Task: estimate the r2SCAN result for ZrPt6Cu (P4/mmm).
Answer: unit cell dimension a 3.968 Å, c-axis length 7.815 Å, density 17.89 g/cm3, average nearest-neighbor distance ⟨dNN⟩ 2.760 Å and mean Cu–neighbor distance (12 nearest neighbors) 2.765 Å